First-principles data

[MS2] monoclinic SeSnTeTl2 (space group P21/m, monoclinic): E_form = -0.29 eV per atom
[WC] NiBi2O6 (space group P42/mnm), spins ferromagnetic (remark: doubtful: it includes the strain energy of another functional's geometry): E_form = -0.79 eV per atom
[DFT-PBEsol] monoclinic Ge3In8 (space group C2/m, monoclinic) (remark: doubtful: the k-mesh, or the interpolation on it, may be too coarse): E_form = 0.10 eV per atom
[r2SCAN+D3(BJ)] monoclinic HfPtSn2Te8 (space group P2/m, monoclinic): E_form = -0.37 eV per atom
[optB88-vdW] Ta2PdNiSi4 (space group Pm) (remark: doubtful: it includes the strain energy of another functional's geometry): E_form = -0.24 eV per atom
[TM] LiAlSe2 (space group I-42d) (remark: doubtful: it includes the strain energy of another functional's geometry): E_form = -1.08 eV per atom
[DFT-HSE06] rhombohedral Cd2In2O5 (space group R3m, rhombohedral): E_form = -1.34 eV per atom
[r2SCAN+D3(BJ)] P2AsSe2 (space group C2/m): E_form = 0.05 eV per atom